crystal, case, method, remark, result
H out-diffusion at the (0001) face of ferromagnetic cobalt, "14.7×10¹⁴ H atoms/cm² adlayer (7 per cell), weakest-bound atom, others on the surface, most stable site 2.15–4.3 Å deep → most stable site ≤ 2.15 Å deep, no tunneling correction", RPBE + harmonic transition-state theory on rescaled rev-vdW-DF2 geometries and vibrations, not checked against measurements, log10 of the rate constant in s⁻¹ (200 °C) 6.4; log10 of the rate constant in s⁻¹ (300 °C) 7.6; log10 of the rate constant in s⁻¹ (400 °C) 8.4
InGaZnO4 (amorphous), "reaction Zn-O + H2 → Zn-H + H-O of one molecule with one Zn-O bond, at a representative 2.05 Å Zn–O bond, with the attacked Zn coordinated by 5 O, and the leaving O by 2 In and 2 Zn at 94°, 101° and 118° to that bond", transition-state theory on r2SCAN+rVV10, "not checked against measurements; a learned potential made the glass; the search is unsure in glasses with a metal; reducing the cations instead may be far more favourable; rough, as the saddle's unstable mode wasn't resolved; no tunnelling or back reaction", "log10 of the rate constant in s⁻¹ (once the molecule is beside the bond, 400 °C) 9.6; log10 of the rate per bond in s⁻¹ (in equilibrium with the gas at 1 bar, 400 °C) -6.7; log10 of the rate constant in s⁻¹ (once the molecule is beside the bond, 900 °C) 10.9; log10 of the rate per bond in s⁻¹ (in equilibrium with the gas at 1 bar, 900 °C) -1.1"
inward diffusion of F at the Si-terminated Mo3Si(110) surface, "the most weakly bound atom of an adsorbed layer of 10.3 F atoms/nm² (7 per cell), with the others left on the surface, from its most stable site on the surface to that up to 2.15 Å deep", rev-vdW-DF2 + harmonic transition-state theory, "not checked against measurements; metastable, as a structure with another adatom moved lies lower; the saddle leads to a state with another adatom moved", log10 of the rate constant in s⁻¹ (200 °C) -41.3; log10 of the rate constant in s⁻¹ (300 °C) -31.9; log10 of the rate constant in s⁻¹ (400 °C) -25.4
diffusion of B toward the bulk at the stepped Rh(211) surface, "B areal density 1.4 nm⁻², from the energetically preferred site in the top 2.15 Å to that 2.15–4.3 Å below the surface", rev-vdW-DF2 + harmonic transition-state theory, not checked against measurements, log10 of the rate constant in s⁻¹ (200 °C) -10.9; log10 of the rate constant in s⁻¹ (300 °C) -6.7; log10 of the rate constant in s⁻¹ (400 °C) -3.8
inward diffusion of N at the Ru(10-11) surface, "the most weakly bound atom of an adsorbed layer of 10.6 N atoms/nm² (7 per cell), with the others left on the surface, from its most stable site up to 2.15 Å deep to that 2.15 to 4.3 Å deep", BEEF-vdW + harmonic transition-state theory on rescaled rev-vdW-DF2 geometries and vibrations, not checked against measurements, log10 of the rate constant in s⁻¹ (200 °C) -1.1; log10 of the rate constant in s⁻¹ (300 °C) 1.4; log10 of the rate constant in s⁻¹ (400 °C) 3.1
outward diffusion of S at the Pd(111) surface, "1.7 S atoms/nm², from its most stable site 2.15 to 4.3 Å deep to that up to 2.15 Å deep", BEEF-vdW + harmonic transition-state theory on rescaled rev-vdW-DF2 geometries and vibrations, not checked against measurements; the saddle leads to a state with a displaced host atom, log10 of the rate constant in s⁻¹ (200 °C) 6.2; log10 of the rate constant in s⁻¹ (300 °C) 7.5; log10 of the rate constant in s⁻¹ (400 °C) 8.3
outward hopping of P atoms at the Al3Sc(111) surface with Al/Sc termination, "1.1 phosphorus atoms per square nanometer, reaching the best surface site from the best buried site no deeper than 2.15 Å", rev-vdW-DF2 + harmonic transition-state theory, "not checked against measurements; a host atom moved far off its site; metastable, as a structure with a displaced host atom lies over 1 eV lower; the saddle leads to a state with a displaced host atom", log10 of the rate constant in s⁻¹ (200 °C) 12.0; log10 of the rate constant in s⁻¹ (300 °C) 12.2; log10 of the rate constant in s⁻¹ (400 °C) 12.3
outward H diffusion at the Al-terminated (110) facet of γ-TiAl, "indices of the four-atom cell, the most weakly bound atom of an adsorbed layer of 10.2 H atoms/nm² (7 per cell), with the others left on the surface, from its most stable site 2.15 to 5 Å deep to that up to 2.15 Å deep, no tunneling", rev-vdW-DF2 + harmonic transition-state theory, not checked against measurements, log10 of the rate constant in s⁻¹ (200 °C) 6.5; log10 of the rate constant in s⁻¹ (300 °C) 7.6; log10 of the rate constant in s⁻¹ (400 °C) 8.3
outward hopping of N atoms at the TiSi(210) surface with Si/Ti termination, "axes b < c < a, the most weakly bound atom of an adsorbed layer of 10.3 N atoms/nm² (10 per cell), with the others left on the surface, from its most stable site up to 2.15 Å deep to that on the surface", r2SCAN+rVV10 + harmonic transition-state theory on rescaled rev-vdW-DF2 geometries and vibrations, "not checked against measurements; the layer reconstructs the surface, and other reconstructions may be lower", log10 of the rate constant in s⁻¹ (200 °C) -8.4; log10 of the rate constant in s⁻¹ (300 °C) -4.6; log10 of the rate constant in s⁻¹ (400 °C) -2.0
F penetration into Mo(100), "F areal density 1.3 nm⁻², from the energetically preferred site in the top 2.15 Å to that 2.15–4.3 Å below the surface", r2SCAN+rVV10 + harmonic transition-state theory on rescaled rev-vdW-DF2 geometries and vibrations, not checked against measurements, log10 of the rate constant in s⁻¹ (200 °C) 3.7; log10 of the rate constant in s⁻¹ (300 °C) 5.2; log10 of the rate constant in s⁻¹ (400 °C) 6.2
"silicon (amorphous, hydrogenated, 10 at.% H, cell formula H12Si108)", "reaction Si-Si + HCl → Si-Cl + H-Si of one molecule with one Si-Si bond, chosen typical bond 2.29 Å, attacked Si 1×H + 3×Si, leaving Si 4×Si at 103°, 113°, 123° to the bond", transition-state theory on r2SCAN+rVV10, not checked against measurements; a learned potential made the glass; may be several orders of magnitude too high; the attacked bond doesn't fully break; no tunnelling or back reaction, "log10 of the rate constant in s⁻¹ (once the molecule is beside the bond, 25 °C) 11.0"
B out-diffusion at the (111) face of ferromagnetic nickel, "2.1 boron atoms per square nanometer, reaching the best surface site from the best buried site no deeper than 2.15 Å", RPBE + harmonic transition-state theory on rescaled rev-vdW-DF2 geometries and vibrations, not checked against measurements, log10 of the rate constant in s⁻¹ (200 °C) -1.9; log10 of the rate constant in s⁻¹ (300 °C) 0.8; log10 of the rate constant in s⁻¹ (400 °C) 2.6
diffusion of O toward the bulk at the Si/Ti-terminated Ti5Si3(0001) surface, "most weakly bound O adatom at a coverage of 4.2 atoms/nm² (2 per cell), the rest remaining adsorbed, from its most stable surface site to its most stable subsurface site within 2.15 Å of the surface", r2SCAN+rVV10 + harmonic transition-state theory on rescaled rev-vdW-DF2 geometries and vibrations, not checked against measurements; the slab may have a lower magnetic state; the saddle leads to a state with another adatom moved, log10 of the rate constant in s⁻¹ (200 °C) -1.0; log10 of the rate constant in s⁻¹ (300 °C) 1.4; log10 of the rate constant in s⁻¹ (400 °C) 3.1
Si40O70 model of amorphous SiOₓ with x = 1.75, "reaction Si-Si + HBr → Si-Br + H-Si of one molecule with one Si-Si bond, cleaving one typical 2.38 Å bond, attacked Si center with 3 O and 1 Si ligands, leaving Si with 3 O and 1 Si, angles to the bond at the leaving atom 107°, 108° and 118°", transition-state theory on r2SCAN+rVV10, not checked against measurements; the glass is a bond-switching model; other bonds change too; may be several orders of magnitude too high; no tunnelling or back reaction, "log10 of the rate constant in s⁻¹ (once the molecule is beside the bond, 25 °C) -10.6; log10 of the rate per bond in s⁻¹ (in equilibrium with the gas at 1 bar, 25 °C) -20.5"
GeSe2 (amorphous), "reaction Ge-Se + H2S → Ge-SH + H-Se of one molecule with one Ge-Se bond, single site chosen for a low-energy product: bond length 2.38 Å, Ge under attack with 4 Se neighbors, departing Se with 2 Ge neighbors and a bond angle of 81°", transition-state theory on r2SCAN+rVV10, not checked against measurements; a learned potential made the glass; may be several orders of magnitude too high; no tunnelling or back reaction, "log10 of the rate constant in s⁻¹ (once the molecule is beside the bond, 25 °C) -9.1; log10 of the rate per bond in s⁻¹ (in equilibrium with the gas at 1 bar, 25 °C) -9.8"
La2Si2O7 (amorphous), "reaction La-O + H2 → La-H + H-O of one molecule with one La-O bond, for one 2.53 Å bond chosen as representative, with 8 O around the La under attack and 4 La around the leaving O, at 93°, 103° and 111° to the bond", transition-state theory on r2SCAN+rVV10, not checked against measurements; a learned potential made the glass; other bonds change too; may be several orders of magnitude too high; the search is unsure in glasses with a metal; no tunnelling or back reaction, "log10 of the rate constant in s⁻¹ (once the molecule is beside the bond, 25 °C) -13.8"